Calculated properties

1. strontium aluminum gallium oxide (Sr6AlGaO2) (No. 225): HSE06 (remark: doubtful: the cell and its end members may not have kept one structure) alloy formation enthalpy from the Pm-3m parent compounds Sr3GaO and Sr3AlO 0.221 meV atom⁻¹